DFT results

Ag6PAs [P4/mmm] was studied in PBEsol, where its density equals 9.441 g/cm³, its mean distance to the nearest neighbour equals 2.838 Å, its lattice constant a equals 4.048 Å, its lattice constant c equals 8.085 Å and its mean distance from the Ag site to its 12 nearest neighbours equals 2.861 Å.

Within PET-OMat-S (machine-learned potential), TiZrSr2O6 [P4/mmm] (at 15 GPa) is found to have a volume of 12 Å³/atom.